{"compound": "Ni2InSn", "space_group": "Pmm2", "system": "neutral Sn vacancy (site 3 of 3), 24-atom cell", "method": "r2SCAN", "mean outward shift of the defect site's first shell of neighbours [Å]": 0.109, "largest shift of a host atom [Å]": 0.368}
{"compound": "KAuCdS₂", "space_group": "P2/c", "method": "r2SCAN", "mean electron effective mass [electron masses]": 0.42}
{"compound": "Ca₃MgIn (001)", "space_group": "Cmcm", "system": "slab thickness = 5.4 Å", "method": "PET-OMAD-S (machine-learned potential)", "surface energy [J/m²]": 0.5}
{"compound": "Be₄CdTe₅ (100)", "space_group": "I4̄m2", "system": "slab thickness = 6.1 Å", "method": "HSE06", "mean distance to the nearest neighbour [Å]": 2.444, "distance between the film's outermost nuclei [Å]": 4.766, "shortest distance between two atoms [Å]": 2.380}
{"compound": "ZrV₂O₇", "space_group": "Pa3̄", "system": "Re_Zr defect, sublattice concentration 1/4", "method": "r2SCAN", "remark": "doubtful", "substitution energy [eV]": 6.8}
{"compound": "FeNi₅ (110)", "space_group": "P4/mmm", "system": "slab thickness = 5.2 Å", "method": "PBEsol", "surface energy [J/m²]": 2.7}
{"compound": "Ba₃Ta₂TiO₉", "space_group": "P3̄m1", "system": "neutral V_Ta defect, relative to the pure elements, supercell of 45 atoms", "method": "HSE06", "remark": "doubtful: it includes the strain energy of another functional's geometry", "formation energy [eV]": -0.1}
{"compound": "RuCo₂Ni₃Al₆", "space_group": "I4mm", "system": "neutral V_Al defect (site 3 of 3), relative to the pure elements, supercell of 24 atoms", "method": "LDA", "remark": "doubtful: it includes the strain energy of another functional's geometry", "formation energy [eV]": 3.3}